Simulation summary

TaN(001)–amorphous Al2O3–TaN(001) junction with O added at an areal density of 4.8 nm⁻², Ta atom (bonded to 1 O at 2.03 Å and 4 N at 2.15 to 2.27 Å; 2.3 Å from the defect's centre; in the electrode's outer plane) at an N vacancy (in the electrode's outer plane) in a stack
functional: r2SCAN ΔSCF
remark: atoms' shifts narrowly missed their lab check; one small model of the interface; the stack has a lower, rebuilt form
Ta 4f binding energy relative to gas-phase TaF5 (solid referenced to the Fermi level, gas to the vacuum level): -11.95 eV
Ta 4f core-level shift relative to the mean binding energy inside the defect-free electrode: -0.21 eV